Calculated properties

1. gaseous PtBr⁺, triplet, cation of: platinum monobromide: PBE0-D3(BJ)//ωB97X-D3(BJ) (remark: the singlet is spin-contaminated, so the true gap is probably about twice this) electronic energy of the singlet relative to the triplet 0.11 eV
2. gas-phase reaction SiCl2(py) → SiCl2 + pyridine, py: pyridine: a collision-limit estimate on PBE0-D3(BJ) (remark: not checked against measurements) log10 of an upper bound on the high-pressure rate constant in s⁻¹ (200 °C) 6.5, log10 of an upper bound on the high-pressure rate constant in s⁻¹ (300 °C) 8.6, log10 of an upper bound on the high-pressure rate constant in s⁻¹ (400 °C) 10.0
3. the product complex of the gas-phase ligand exchange HfCl4 + Zn(C2H5)2 → Hf(C2H5)Cl3 + Zn(C2H5)Cl, singlet: ωB97M-V//ωB97X-D3(BJ) (remark: not checked against measurements) enthalpy at 298 K relative to the separated reactants -49.7 kJ/mol
4. Si(100)-(2×1) with the dangling bond of every dimer atom saturated by one F, Cl atom (in Cl2HSi; bonded to Si; one of 2 alike) of reacted SiHCl3 (split into Cl2FHSi (with F from the slab, with no bond to the surface) and Cl (on Si)), surface coverage 0.85 nm⁻²: r²SCAN ΔSCF on r²SCAN+rVV10 geometries (remark: not checked against measurements; other products may be lower) core-level Cl 2p3/2 binding-energy shift (relative to Cl bonded to Si in gaseous SiHCl3) -0.72 eV, initial-state part of the Cl 2p3/2 shift (relative to Cl bonded to Si in gaseous SiHCl3) 0.23 eV, final-state (screening) part of the Cl 2p3/2 shift (relative to Cl bonded to Si in gaseous SiHCl3) -0.95 eV